Calculated properties

1. Ga1.833Gd0.167O3 (C2/m, No. 12), random alloy: r2SCAN meta-GGA average magnitude of the local Gd spin moment (atomic spheres) 6.79 μ_B